First-principles data

- a single Mn adatom at a B step (with a triangular microfacet) of Rh(111): PBEsol distance to the nearest Rh atom (at the step's foot) 2.47 Å, Bader charge (at the step's foot) 0.66 e, magnitude of its Hirshfeld spin moment (at the step's foot) 3.99 μB
- GaAs (F-43m), Ge on As's site at the As core of the perfect 60° dislocation, Burgers vector 1/2⟨110⟩, line along ⟨110⟩, glide plane (111), core structure: glide set, with a 5/7 ring and a single period, one defect per 16.0 Å of line: r2SCAN distance from Ge to its nearest atom (at the core, charge +1) 2.39 Å, Löwdin charge of Ge (at the core, charge +1) 0.05 e, distance of its best site from the core's centre (charge +1) 0.8 Å, excess Voronoi volume of its best site in the clean core (charge +1) 8.7 %
- the aqueous cleavage of the In-O bond of In(OH)2(H2O)-OSn(OH)3 (a cluster model of an oxide of In, Ga, Zn or Sn, such as IGZO or ITO) by HF with H3O⁺, 3 further explicit waters, etchant at 1 mol/L, its parts already together, a path on which the metal first binds the new group: PBE0-D3(BJ)/SMD//B3LYP-D4 (remark: this method missed its lab check; the metal has fewer neighbors than in many solids, so may react far more easily than its film; the metal may hold too few waters; ωB97M-V's barriers on metals are below measured ones; forms with a further bridge, which can be much lower, were left out) log10 of the Eyring rate per bond in s⁻¹ (25 °C, 1 mol/L of preassociated etchant) 4.0
- AlCV2 (P63/mmc, no. 194), vacancy-assisted zinc migration, Al-site substitutional–vacancy pair, vacancy also on the Al site: RPBE on r2SCAN geometries (remark: the same calculation in r2SCAN missed its lab check; diffusion in real samples may be far faster) activation energy of diffusion with equilibrium vacancies (against bulk Al) 3.44 eV
- the gas-phase silylation TaH3Cp2 + Si2H6 → TaH2(SiH3)Cp2 + SiH4: ωB97M-V//ωB97X-D3(BJ) (remark: not checked against measurements) activation enthalpy at 298 K (from separated reactants, singlet path) 182.4 kJ/mol
- the third intermediate in the aqueous cleavage of the Ge-O bond of Ge(OH)F2-OSiH3 (a cluster model of SiGe's oxide) by HF2⁻, 3 further explicit waters, etchant at 1 mol/L, associative path; at this point: adduct: ωB97M-V/SMD//B3LYP-D4 Ge-O Wiberg bond order (bond to the leaving group) 0.39, intrinsic atomic orbital charge on the central Ge 1.84 e, intrinsic atomic orbital charge on the leaving O -0.84 e
- short-circuited SrIrO3(001)/wurtzite GaN(0001)/SrIrO3(001) capacitor with IrO2-terminated electrodes, 8 cation planes, cubic perovskite SrIrO3 electrodes strained to the film, single domain: LDA on r2SCAN+rVV10 geometries (remark: not checked against measurements; an electrode reconstructed; an interface reacted; sensitive to spin) out-of-plane electric field in the film (negative if it opposes the polarization) -1.0 MV/cm
- transition state of the gas-phase protolysis Ir(EtCp)(CO)2 + HCOOH → Ir(HCOO)(CO)2 + EtCpH, singlet path; EtCpH: 1-ethylcyclopentadiene: ωB97X-D3(BJ) Ir-C distance (breaking bond) 2.36 Å, Ir-C Mayer bond order (breaking bond) 0.83, H-O distance (breaking bond) 1.20 Å, H-O Mayer bond order (breaking bond) 0.48, Ir-O distance (forming bond) 2.12 Å, Ir-O Mayer bond order (forming bond) 0.37
- O4SiZr (I41/amd, no. 141), B_i diffusion, path: the lowest for long-range travel, charge -1: r2SCAN (remark: a rival form or path lies close; not checked against measurements) migration barrier at a hydrostatic volume change of -1.5% 1.132 eV, migration barrier at a hydrostatic volume change of +1.5% 1.289 eV, migration barrier at -2% biaxial strain in the (001) plane 1.053 eV, migration barrier at +2% biaxial strain in the (001) plane 1.314 eV, migration barrier at -1% strain under uniaxial stress along [100] in the most favourable orientation 1.253 eV, migration barrier at +1% strain under uniaxial stress along [100] in the most favourable orientation 1.313 eV
- tetragonal (P42/nmc) HfO2 with Ba on 3.12% of the cation sites and Ta on 6.25% of the cation sites, stress-free, one quasi-random Hf29Ta2BaO64 cell: r2SCAN+rVV10 (remark: not checked against measurements; the tetragonal cell is distorted, and is tetragonal only on average) Hill bulk modulus 232 GPa, Hill shear modulus 73 GPa
- amorphous Ta2O5, reaction Ta-O + H2S → Ta-SH + H-O of one molecule with one Ta-O bond, mean over 2 typical bonds: r2SCAN on r2SCAN+rVV10 geometries (remark: barely checked against measurements; a learned potential made the glass; probably about 0.2 eV too low, to judge by coupled cluster on molecules; the search is unsure in glasses with a metal; many such bonds gave no path; the molecule may have easier ways to react; at some sites the attacked bond doesn't fully break) transition-state energy (relative to the free gas and the empty glass) 2.80 eV
- one Y atom on free-standing monolayer InSe with one Se vacancy in the upper face: HSE06+rVV10 on r2SCAN+rVV10 geometries (remark: the same calculation in r2SCAN+rVV10 missed its lab check; a lower state that displaces an atom of the sheet isn't counted) binding energy (at its deepest site, against the free atom, positive if bound) 4.15 eV, energy relative to an adatom on the pristine sheet (at its deepest site) -0.67 eV